crystal & space group & system & theory & remark & result \\
\hline
amorphous GeSe2 & - & reaction Se-Se + CH3OH → Se-OCH3 + H-Se of one molecule with one Se-Se bond, at one 2.31 Å bond picked for a low product, with the attacked Se bonded to 1 Se and 1 Ge, and the leaving Se to 1 Se and 1 Ge at an angle of 108° to the bond & rev-vdW-DF2 on r²SCAN+rVV10 geometries & not checked against measurements; a learned potential made the glass & energy of the molecule beside the bond before it reacts (relative to the free gas and the empty glass) -0.47 eV \\
decomposition of SiH$_3$CH$_3$* to CH$_3$* + SiH$_3$* on Si-terminated NbSi$_2$(10$\bar{1}$2) with an overlayer of 13.7 Si atoms nm⁻² & - & 1.53 nm² surface supercell & harmonic transition-state theory on rev-vdW-DF2 & this method missed its lab check on clean surfaces' barriers; the layer has a lower arrangement that the search missed & log10 of the forward rate constant in s⁻¹ (200 °C) -5.7; log10 of the forward rate constant in s⁻¹ (300 °C) -2.8; log10 of the forward rate constant in s⁻¹ (400 °C) -0.8; log10 of the reaction probability per collision from the gas (300 °C) -14.5 \\
a bilayer of PtSSe (Se-Pt-S from the bottom) on PtS2 sliding from AbC AbC to AbC BcA stacking & - & sites lettered from the bottom, anions in capitals, strained to a common lattice & LDA & not checked against measurements & lattice constant 3.555 Å; change in the electrostatic potential step (vacuum above minus below) -95.2 mV; switchable 2D polarization (half the magnitude of the change in the vertical dipole per area) 0.421 pC/m; sliding barrier (out of AbC AbC stacking) 73.86 meV per unit cell; sliding barrier per area (out of AbC AbC stacking) 6.747 meV/Å²; sliding barrier (out of AbC BcA stacking) 8.10 meV per unit cell \\
rutile GeO$_2$ & - & Au on the Ge site, charge 0, spin 1/2, about C2h symmetry, nucleus: O with 2 Ge at 1.82 to 1.84 Å and 1 Au at 2.10 Å, 2.1 Å from the atom with the most spin, mean of 2 alike & HSE06 & - & net p spin on the atom (in its PAW sphere) 0.171 electrons \\
an extra Rh atom in amorphous Na2Si2O5 & - & charge +3, Fermi level at mid-gap, mean over cells' lowest sites & HSE06 on r²SCAN geometries & not checked against measurements; a learned potential made the glass & solution energy (against a free Rh atom) -0.54 eV \\
the reaction TiCpCl3* → TiCpCl2* + Cl* on Al-terminated Al3Ti(110) precovered with 2.9 CH3CH(CH2)CH3 per nm² & - & 1.4 nm² cell & optB88-vdW//rev-vdW-DF2 & the same calculation in rev-vdW-DF2 missed its lab check on clean surfaces' barriers; the program warned about an electronic state; the layer rearranges into a higher form than its reference, and a lower one may exist; the search may have missed a lower arrangement of the layer & activation barrier from the adsorbed reactant 0.49 eV \\
C-type Y$_2$O$_3$ & - & vanadium on the Y site, Y site in a shell of 6 O, mean radius 2.28 Å, charge states +2 and +1 with net moments of 0 μB and 1 μB respectively & HISS & such values missed their lab check & vertical emission energy if radiative (electron capture at charge +2) 2.85 eV; vertical photoionization energy (electron release from charge +1) 5.82 eV \\
amorphous In2O3 & - & reaction In-O + NH3 → In-NH2 + H-O of one molecule with one In-O bond, at one 2.15 Å bond picked for a low product, with the attacked In bonded to 6 O, and the leaving O to 4 In at angles of 95°, 103° and 124° to the bond & r²SCAN+rVV10 & this method missed its lab check on reaction energies; a learned potential made the glass; other bonds change too; the search is unsure in glasses with a metal & free energy of reaction (each gas at 1 bar, 25 °C) 0.68 eV; free energy of reaction (each gas at 1 bar, 400 °C) 1.36 eV; free energy of reaction (each gas at 1 bar, 900 °C) 2.22 eV \\
hydroxylated α-Al2O3(0001), with 15.3 bridging OH per nm² & - & band of the O-H stretch of weakly hydrogen-bonded OH bonded to two Al (3 modes per cell) at the reacting site after the step O-H* + HfBr4 → O-HfBr3* + HBr, 1.4 nm² cell & rev-vdW-DF2 & the product may have lower forms & mean length of the stretching bonds 0.977 Å \\
SiO$_2$ glass of ordinary density modelled by the bond-switching method & - & one Xe atom, at one cell's bottleneck, in a ring of 7 Si and 7 O atoms, centred 2.25 Å from the nearest atom of the undisturbed glass, closest contact Xe to O 2.77 Å & r²SCAN on r²SCAN+rVV10 geometries & not checked against measurements; the glass is a bond-switching model & barrier to permeation (highest point of the easiest path through the glass, relative to the free gas) 2.92 eV; barrier to diffusion (highest point of the easiest path through the glass, relative to the lowest site) 2.50 eV \\
InP & F$\bar{4}$3m & P vacancy at the In core of the 90° Shockley partial, Burgers vector 1/6⟨112⟩, line along ⟨110⟩, glide plane (111), core structure: glide set, with the double-period reconstruction, one defect per 16.7 Å of line & HSE06 on r²SCAN geometries & the same calculation in r2SCAN missed its lab check in Si; includes the potential of a charged line, which depends on the cell & binding energy to the dislocation (positive if they attract, Fermi level 0.82 eV above the valence band) 1.54 eV; binding energy to the dislocation (positive if they attract, Fermi level 1.35 eV above the valence band) 1.01 eV \\
gas-phase reaction Ta(CH$_3$O)$_3$F$_2$ + CH$_3$OH → Ta(CH$_3$O)$_4$F + HF & - & - & ωB97X-D3(BJ) & - & Ta-F distance (reacting bond in the first reactant) 1.93 Å; Ta-F Mayer bond order (reacting bond in the first reactant) 0.88; Hirshfeld charge on the Ta in the first reactant 0.90 e; H-O distance (reacting bond in the second reactant) 0.96 Å; H-O Mayer bond order (reacting bond in the second reactant) 0.98 \\